We ran DFT (PBEsol) on the (100) facet of Ca2Cu2Ga [Immm, #71] and found that its work function Φ is 2.23 eV.

When L12 VRh3 is calculated with r2SCAN meta-GGA, the ΔE_f is -0.41 eV per atom.

When Ta3C2As2 [P-3m1, #164] is calculated with r2SCAN meta-GGA, the ΔE_f is -0.43 eV per atom.

When neutral V_N in TaWN2 [P-6m2, #187] is calculated with r2SCAN meta-GGA, the total magnetic moment change ΔM upon vacancy formation is 0.00 μB.